{"compound": "AsNbO4", "space_group": "Pnna", "method": "DFT (PBEsol)", "remark": "doubtful: it includes the strain energy of another functional's geometry", "formation energy [eV per atom]": -1.99}
{"compound": "SnSiGeO6", "space_group": "P1", "system": "+0.8% biaxial strain in the (010) plane", "method": "DFT-LDA", "electron effective mass [electron masses]": 0.47}